Calculated properties

- vitreous GeSe₂, reaction Se-Se + H2S → Se-SH + H-Se of one molecule with one Se-Se bond, 3-bond average, typical sites: r²SCAN on r²SCAN+rVV10 geometries (remark: barely checked against measurements; a learned potential made the glass; probably about 0.2 eV too low, to judge by coupled cluster on molecules; many such bonds gave no path; a higher saddle may lie on the way; at some sites a higher saddle may lie on the way) TS energy (relative to the isolated molecule and bare glass) 1.78 eV, activation energy relative to the molecule's lowest-energy state next to the bond 1.77 eV
- borosilicate glass (Si₃₀B₈O₇₂ model, Si:B = 15:4), reaction Si-O + H2 → Si-H + H-O of one molecule with one Si-O bond, lowest located in a site search for this bond type: PBE0-D3(BJ) on r²SCAN+rVV10 geometries (remark: barely checked against measurements; the glass is a bond-switching model; probably about 0.2 eV too low, to judge by coupled cluster on molecules) TS energy (relative to the isolated molecule and bare glass) 2.08 eV
- amorphous Si:H at 10 at.% H concentration (cell composition H₁₂Si₁₀₈), reaction Si-H + H2S → Si-SH + H2 of one molecule with one Si-H bond, typical bond of 1.5 Å, target Si with 1 H and 3 Si neighbours, departing H with 1 Si neighbours: rev-vdW-DF2 on r²SCAN+rVV10 geometries (remark: barely checked against measurements; a learned potential made the glass; some cells of the glass have a lower form; probably about 0.2 eV too low, to judge by coupled cluster on molecules) TS energy (relative to the isolated molecule and bare glass) 1.71 eV
- non-crystalline SiBCN with 8 atom % H (represented by Si₂₈B₂₄N₅₄C₈H₁₀), reaction Si-N + CH3OH → Si-OCH3 + H-N of one molecule with one Si-N bond, at one 1.77 Å bond picked for a low transition state, with the attacked Si bonded to 3 N and 1 C, and the leaving N to 1 H, 1 B and 1 Si at angles of 108° and 146° to the bond: PBE0-D3(BJ) on r²SCAN+rVV10 geometries (remark: barely checked against measurements; the glass is a bond-switching model; other bonds change too; this glass's gap and easiest reactions may be those of defects; probably about 0.2 eV too low, to judge by coupled cluster on molecules) TS energy (relative to the isolated molecule and bare glass) -0.22 eV, activation energy relative to the molecule's lowest-energy state next to the bond 0.10 eV
- clean In-adatom InN(0001)-(2×2) surface, reaction NH2N(CH3)2(g) → NH2* + N(CH3)2* (dissociative adsorption; NH2 goes to the In rest atom and N(CH3)2 to the In adatom) at an adatom and the nearest rest atom (bare In and bare In), 1.30 nm² slab cell: r²SCAN+rVV10 (remark: this method missed its lab check on barriers; its electronic state is in doubt) ETS relative to separated reactants -0.77 eV, Ea,rev 2.08 eV
- vitreous In₂O₃, reaction In-O + H2 → In-H + H-O of one molecule with one In-O bond, 3-bond average, typical sites: PBE0-D3(BJ) on r²SCAN+rVV10 geometries (remark: barely checked against measurements; a learned potential made the glass; probably about 0.2 eV too low, to judge by coupled cluster on molecules; the search is unsure in glasses with a metal; reducing the cations instead may be far more favourable) TS energy (relative to the isolated molecule and bare glass) 1.72 eV
- NiO(100) at zero adsorbate coverage, ligand transfer O* + SOCl2 → O-SOCl* + Cl*, which hands Cl to a top Ni atom (originally bonded to 5 O), lateral cell area of 1.38 nm²: r²SCAN+rVV10 (remark: not checked against measurements; a higher saddle may lie on the way; the saddle covers only a later part of the step; the saddle may be that of another motion) transition state energy with respect to the separated reactants -1.33 eV
- methylated silica glass (SiCOH) with equal numbers of methyl groups and Si atoms (simulation cell Si₂₂C₂₂O₃₃H₆₆), reaction Si-CH3 + CH3OH → Si-OCH3 + CH4 of one molecule with one Si-CH3 bond, scission of one 1.84 Å bond chosen for its low-lying transition state, with 3 O and 1 C around the attacked silicon and 3 H and 1 Si around the leaving carbon, whose other bonds lie 111°, 111° and 112° from it: rev-vdW-DF2 on r²SCAN+rVV10 geometries (remark: barely checked against measurements; the glass is a bond-switching model; probably about 0.2 eV too low, to judge by coupled cluster on molecules) TS energy (relative to the isolated molecule and bare glass) 1.45 eV, activation energy relative to the molecule's lowest-energy state next to the bond 1.99 eV
- vitreous La₂O₃, reaction La-O + NH3 → La-NH2 + H-O of one molecule with one La-O bond, at one representative 2.34 Å La–O bond, attacked La coordinated by 7 O, leaving O by 4 La at 96°, 102° and 102° to that bond: rev-vdW-DF2 on r²SCAN+rVV10 geometries (remark: barely checked against measurements; a learned potential made the glass; other bonds change too; probably about 0.2 eV too low, to judge by coupled cluster on molecules; the search is unsure in glasses with a metal; the attacked bond doesn't fully break; a higher saddle may lie on the way) TS energy (relative to the isolated molecule and bare glass) 1.36 eV
- Si₄₂C₁₀O₆₄ model of amorphous silicon oxycarbide containing 9 at.% carbon and no hydrogen, reaction Si-O + H2S → Si-SH + H-O of one molecule with one Si-O bond, for one representative 1.66 Å Si–O bond, attacked Si coordinated by 3 O and 1 C, leaving O by 2 Si, Si–O–Si angle 129°: rev-vdW-DF2 on r²SCAN+rVV10 geometries (remark: barely checked against measurements; the glass is a bond-switching model; probably about 0.2 eV too low, to judge by coupled cluster on molecules; a higher saddle may lie on the way) TS energy (relative to the isolated molecule and bare glass) 2.41 eV, activation energy relative to the molecule's lowest-energy state next to the bond 2.83 eV
- vitreous GeSe, reaction Ge-Se + H2 → Ge-H + H-Se of one molecule with one Ge-Se bond, attack on Ge bonded to 3 Se, cleaving one typical 2.52 Å bond to Se that bridges 2 Ge at 109°: r²SCAN on r²SCAN+rVV10 geometries (remark: barely checked against measurements; a learned potential made the glass; probably about 0.2 eV too low, to judge by coupled cluster on molecules; the attacked bond doesn't fully break; includes a lasting rearrangement of the glass) TS energy (relative to the isolated molecule and bare glass) 1.76 eV
- hydroxylated monoclinic HfO2(-111), with 2.3 terminal OH and 2.3 bridging OH per nm², reaction W(CO)6 → W(CO)5* + CO (neutral ligand's displacement), 1.31 nm² cell: ωB97M-V//r²SCAN+rVV10 (remark: not checked against measurements; the barrier may be largely the molecule's release from another site) ETS relative to separated reactants 0.52 eV, reverse barrier height with respect to the products in their adsorbed state 1.02 eV
- vitreous La₂Si₂O₇, reaction Si-O + CH3OH → Si-OCH3 + H-O of one molecule with one Si-O bond, one site chosen for a low-lying TS, bond length 1.62 Å, attacked Si neighbors: 4 O, leaving O neighbors: 1 Si + 2 La, angles to the bond: 85°, 125°: r²SCAN+rVV10 (remark: barely checked against measurements; a learned potential made the glass; other bonds change too; probably about 0.2 eV too low, to judge by coupled cluster on molecules; the search is unsure in glasses with a metal) TS energy (relative to the isolated molecule and bare glass) -0.08 eV
- amorphous Ta3N5, reaction Ta-N + NH3 → Ta-NH2 + H-N of one molecule with one Ta-N bond, at one 2.2 Å bond picked for a low transition state and for a low product, with the attacked Ta bonded to 6 N, and the leaving N to 3 Ta at angles of 94° and 172° to the bond: PBE0-D3(BJ) on r²SCAN+rVV10 geometries (remark: barely checked against measurements; a learned potential made the glass; other bonds change too; probably about 0.2 eV too low, to judge by coupled cluster on molecules; the search is unsure in glasses with a metal; the attacked bond doesn't fully break) TS energy (relative to the isolated molecule and bare glass) 0.29 eV
- silicon (100)-(2×1) with a single bromine on each dimer atom, etch step (*Si)2SiBr2 + Cl(g) → (*Si)SiBr2Cl + *Si• (Cl• breaking the Si-Si back bond; once the site has reacted with 1 Br2), lateral cell area of 1.18 nm²: r²SCAN+rVV10 (remark: this method missed its lab check on barriers; includes the strain of a crowded layer; its electronic state is in doubt; one ligand starts as a bridge to another atom; other bonds change too; semilocal DFT tends to lower or remove radicals' barriers; without the halogen atom's spin-orbit coupling) transition state energy with respect to the separated reactants -0.21 eV
- amorphous SiO₂ (OH/Si = 1/6, modeled as Si₃₆O₇₅H₆), reaction Si-O + CH3OH → Si-OCH3 + H-O of one molecule with one Si-O bond, attack on Si bonded to 4 O, cleaving one typical 1.62 Å bond to O that bridges 2 Si at 128°: r²SCAN+rVV10 (remark: barely checked against measurements; the glass is a bond-switching model; probably about 0.2 eV too low, to judge by coupled cluster on molecules; the highest of 2 saddles; a higher saddle may lie on the way) TS energy (relative to the isolated molecule and bare glass) 1.50 eV, activation energy relative to the molecule's lowest-energy state next to the bond 1.68 eV